Calculated properties

Ta₂W₂Mo in R3̄m, #166, vanadium incorporated on the W sublattice, 1-in-14 replacement by DFT (PBEsol) → density of states within about 0.4 eV of the Fermi level 0.599 states/eV per atom